Compound	Method	Remark	Result
Pt(111) coating on β-gallia-structured Ga<sub>2</sub>O<sub>3</sub>(100)	r2SCAN+rVV10	this method failed a lab check: a work of adhesion's change between two substrates	work of separation 0.83 J/m²; work of adhesion (at most twice the metal's surface energy) 0.83 J/m²; contact angle 127 degrees
Pnma BaCO<sub>3</sub>(001)/P6<sub>3</sub>mc GaN(10-10)	r2SCAN+rVV10	-	work of separation 0.96 J/m²; shortest distance across 2.05 Å; interface dipole -2.53 eV